When a surface Zn atom (bonded to 3 O, and to O of the adsorbate; 1.1 Å below the adsorbate-free surface's top heavy atom) beside the adsorbed product of the step O-ZnEt* + H2O → O-Zn(OH)* + C2H6 (earlier: ZnEt2 binds at O-H and loses Et as C2H6) on amorphous InGaZnO$_{4}$ surface with OH at an areal density of 6.9 nm⁻² (coverage 0.86 per nm²) is calculated with PBEsol ΔSCF on r2SCAN+rVV10 geometries (remark: its lab check passed, but had no case like this; one small patch, and a learned potential made the glass; the surface is metastable, as it has a lower form; its calibration, in a metal, may not carry over; the product may have lower forms), the Zn 2p3/2 core-level binding energy (CLBE, from the surface's pre-adsorption vacuum level, aligned to one measured peak) is 1026.11 eV.

We ran r2SCAN ΔSCF on r2SCAN+rVV10 geometries on a surface Zn atom (bonded to 5 O; 1.1 Å below the surface's top heavy atom; one of 6 alike) of hydroxylated w-ZnO(0001) with a bridging OH coverage of 5.6 nm⁻² (remark: the slab has an unscreened polarization field; its calibration, in a metal, may not carry over) and found that its Zn 2p3/2 core-electron binding energy (CEBE) relative to vacuum after calibration to a single measured line is 1024.53 eV.